DFT results

## RaBiO2I (Cmcm), Se_I center, site fraction 1/8
HSE results
substitution energy: 2.15 eV

## Pt4CoNi3Ga4 (P-1)
PBEsol+DMFT results
largest lasting moment of a d shell in the paramagnet: 1.132 μB
largest instantaneous moment of a d shell: 1.670 μB
mass enhancement of the quasiparticles: 2.237

## Fe3Al2B2 (Cmmm), (110) face, film 5.7 angstroms in thickness
PBEsol+DMFT results
calculated band gap: 0.00 eV

## L12 CrPd3 (Pm-3m), W substituting for Cr, 1 in 8
GGA-PBEsol results
lattice constant a: 3.851 Å
mean distance from the doped site to its 12 nearest neighbours: 2.703 Å
change in volume per atom: 0.482 %

## La2RuRh3Si2P2 (C2)
r²SCAN results
mean distance from Ru to its 4 nearest neighbours: 2.378 Å
mean distance from Rh to its 4 nearest neighbours: 2.417 Å

## Mg3IrAu2 (P4/mmm), (110) face, film 13.4 angstroms in thickness
r²SCAN+SOC results
remark: doubtful: it includes the strain energy of another functional's geometry
surface energy: 1.31 J/m2

## BaPbSn2O6 (Pmm2), neutral V_O center (site 4 of 4), cell size N_atoms = 40
WC results
calculated widest gap near the Fermi level: 0.574 eV
calculated gap between filled and empty levels: 0.574 eV

## Au3GaSn (P2_1/m)
HSE results
remark: doubtful: it includes the strain energy of another functional's geometry
energy of formation: -0.11 eV/atom

## Cu3V2O8 (P21/c), Mn substituting for Cu (site 1 of 2), 1 in 6
r²SCAN results
remark: not the ground state
net spin moment of the cell: 8 μB
largest spin moment on one atom: 3.395 μB

## TaVMo6 (P4/mmm), neutral V-on-Mo antisite (site 1 of 3), 32-atom cell
r²SCAN+SOC results
density of states within about 0.4 eV of the Fermi level: 0.521 states/eV per atom

## RuRh2Pt (I-4m2)
HSE results
remark: doubtful: it includes the strain energy of another functional's geometry
energy of formation: 0.02 eV/atom

## alpha-Sr2VO4 (I4/mmm), La substituting for Sr, 1 in 10
r²SCAN+rVV10 results
density of states within about 0.4 eV of the Fermi level: 0.236 states/eV per atom
spin polarisation near the Fermi level: 96.46 %
net spin moment of the cell: 6 μB
largest spin moment on one atom: 1.141 μB

## Ga2AlBAs4 (Cm), (010) surface, 7.7 Å film
r²SCAN results
electron affinity: 4.24 eV

## CuAl2-type FeGe2, Sb_Ge center, site fraction 1/16
r²SCAN+rVV10 results
density of states within about 0.4 eV of the Fermi level: 0.413 states/eV per atom
spin polarisation near the Fermi level: -5.82 %
net spin moment of the cell: 13.61 μB
largest spin moment on one atom: 2.006 μB

## MgYRh (P31m)
GGA-PBEsol results
density of states within about 0.4 eV of the Fermi level: 0.546 states/eV per atom

## CsCaAt3 (Cmcm), I_At center (4-fold site), with 8.33% iodine
HSE results
calculated widest gap near the Fermi level: 3.693 eV
calculated gap between filled and empty levels: 3.693 eV